First-principles data

| formula | symmetry | method | minimum plasma frequency over all directions [eV] | maximum plasma frequency over all directions [eV] | √⟨v_F²⟩ [10⁵ m/s] | ρλ product [10⁻¹⁶ Ω m²] | resistivity–mean free path product along the most favorable axis [10⁻¹⁶ Ω m²] | ρλ figure of merit along the least favorable axis [10⁻¹⁶ Ω m²] |
|---|---|---|---|---|---|---|---|---|
| rhombohedral Y3MnNi8 | No. 166 | r²SCAN | 2.59 | 2.61 | 2.15 | 18.9 | 18.6 | 19.6 |
| ThCoB4 | P4/mmm | r²SCAN | 2.67 | 4.57 | 4.61 | 14.5 | 11.8 | 27.2 |
| orthorhombic NiGeTe | No. 29 | r²SCAN | 1.54 | 1.90 | 3.53 | 62.1 | 51.5 | 74.8 |